Computed values

| Crystal | Space group | Theory | Result |
|---|---|---|---|
| Rb3TaCl7 | P4/mbm | r2SCAN+rVV10 | electric field gradient V$_{zz}$ at Ta 29.8 ×10²¹ V/m²; EFG asymmetry (Ta) 0.08; Ta quadrupolar coupling magnitude 2286 MHz; highest zero-field quadrupole resonance frequency of the Ta nuclei 490 MHz |
| Mg2GaO2(BO3) | Pbam | r2SCAN | electric field gradient V$_{zz}$ at Ga 6.76 ×10²¹ V/m²; EFG asymmetry (Ga) 0.66; Ga quadrupolar coupling magnitude 28.0 MHz; highest zero-field quadrupole resonance frequency of the Ga nuclei 15.0 MHz; electric field gradient V$_{zz}$ at B 2.74 ×10²¹ V/m²; EFG asymmetry (B) 0.11 |
| yttrium carbodiimide (Y$_2$(CN$_2$)$_3$) | C2/m, #12 | r2SCAN | electric field gradient V$_{zz}$ at Y -1.98 ×10²¹ V/m²; EFG asymmetry (Y) 0.05 |
| In$_2$Ag$_2$Ba | I4/mmm, #139 | r2SCAN | electric field gradient V$_{zz}$ at In 0.61 ×10²¹ V/m²; EFG asymmetry (In) 0.00; In quadrupolar coupling magnitude 11.3 MHz; highest zero-field quadrupole resonance frequency of the In nuclei 1.88 MHz |
| C$_{13}$H$_{19}$ClO$_3$ | P$\bar{1}$, #2 | r2SCAN+rVV10 | electric field gradient V$_{zz}$ at Cl 32.8 ×10²¹ V/m²; EFG asymmetry (Cl) 0.02; Cl quadrupolar coupling magnitude 64.7 MHz; highest zero-field quadrupole resonance frequency of the Cl nuclei 32.4 MHz |
| Ni$_3$Cr$_4$Zr$_2$C$_3$ | C2/c, #15 | r2SCAN | electric field gradient V$_{zz}$ at Zr 3.62 ×10²¹ V/m²; EFG asymmetry (Zr) 0.62; Zr quadrupolar coupling magnitude 15.4 MHz; highest zero-field quadrupole resonance frequency of the Zr nuclei 4.34 MHz |
| TiAg$_2$CsCl$_8$ | P$\bar{1}$, #2 | r2SCAN+rVV10 | electric field gradient V$_{zz}$ at Ti 1.14 ×10²¹ V/m²; EFG asymmetry (Ti) 0.65; Ti quadrupolar coupling magnitude 6.80 MHz; highest zero-field quadrupole resonance frequency of the Ti nuclei 1.39 MHz |
| tantalum pentafluoride (TaF$_5$) | Pnma, #62 | r2SCAN+rVV10 | electric field gradient V$_{zz}$ at Ta -26.6 ×10²¹ V/m²; EFG asymmetry (Ta) 0.30; Ta quadrupolar coupling magnitude 2041 MHz; highest zero-field quadrupole resonance frequency of the Ta nuclei 433 MHz |
| Sn$_3$Cu$_4$La$_2$Ge | P$\bar{4}$m2, #115 | r2SCAN | electric field gradient V$_{zz}$ at La 3.45 ×10²¹ V/m²; EFG asymmetry (La) 0.30; La quadrupolar coupling magnitude 17.2 MHz; highest zero-field quadrupole resonance frequency of the La nuclei 3.65 MHz; electric field gradient V$_{zz}$ at Ge -11.7 ×10²¹ V/m²; EFG asymmetry (Ge) 0.00 |
| Ag$_2$BaRbTe$_4$ | I4mm, #107 | r2SCAN+rVV10 | electric field gradient V$_{zz}$ at Rb -0.31 ×10²¹ V/m²; EFG asymmetry (Rb) 0.00; Rb quadrupolar coupling magnitude 0.987 MHz; highest zero-field quadrupole resonance frequency of the Rb nuclei 0.494 MHz; electric field gradient V$_{zz}$ at Ag -3.25 ×10²¹ V/m²; EFG asymmetry (Ag) 0.95 |
| Sr2Tc2Ge2N | C2/m | r2SCAN | electric field gradient V$_{zz}$ at N -3.24 ×10²¹ V/m²; EFG asymmetry (N) 0.76; N quadrupolar coupling magnitude 1.60 MHz; highest zero-field quadrupole resonance frequency of the N nuclei 1.50 MHz |
| BaK$_2$SbF | P4/mmm, #123 | r2SCAN+rVV10 | electric field gradient V$_{zz}$ at K -0.73 ×10²¹ V/m²; EFG asymmetry (K) 0.12; K quadrupolar coupling magnitude 1.06 MHz; highest zero-field quadrupole resonance frequency of the K nuclei 0.533 MHz; electric field gradient V$_{zz}$ at Ba 6.91 ×10²¹ V/m²; EFG asymmetry (Ba) 0.00 |